First-principles data

BLYP predicts that Au2 Ni1 Pd3 (P4/mmm) (spins alternating (001) planes) has a net magnetic moment of 0.00 μB/atom.

DFT (PBEsol) gives Br1 Fe1 O2 (C2/m) a net magnetic moment of 0.00 μB/atom.

In experiments on unstrained Ni (Fm-3m), the saturation moment per atom is 0.6 μB (bulk value). DFT (r2SCAN) gives Ni (Fm-3m) (+1.5% biaxial strain in the (110) plane) a net magnetic moment of 0.70 μB/atom.

DFT (r2SCAN) gives Cu3 Mo1 S4 (Imm2) a net magnetic moment of 0.06 μB/atom.